Computed values

transition-state theory on optB88-vdW//r2SCAN+rVV10 (no better than guessing on published processes) gives the initial uptake of MoO2Cl2 after the inhibitor aniline (100 Pa; a layer with a one-molecule gap in each cell wherever it stays) on bare Mo(110) versus 4H-SiC(0001), with one H on each top Si atom (p$_{precursor}$ = 10 Pa) (remark: r2SCAN+rVV10 missed its lab check on sticking probabilities; first steps on ideal surfaces, not a film's selectivity; the limits are for a further step that takes 1 s or no time; this approach missed its lab check on selectivity; uptake on Mo(110) may be too high) a lower limit of log10 of the uptake rate on Mo(110) over that on H-terminated SiC (400 °C) of 11.0, a lower limit of log10 of the uptake rate on Mo(110) over that on H-terminated SiC (550 °C) of 9.8, a upper limit of log10 of the uptake rate on Mo(110) over that on H-terminated SiC (400 °C) of 12.5 and a upper limit of log10 of the uptake rate on Mo(110) over that on H-terminated SiC (550 °C) of 13.3.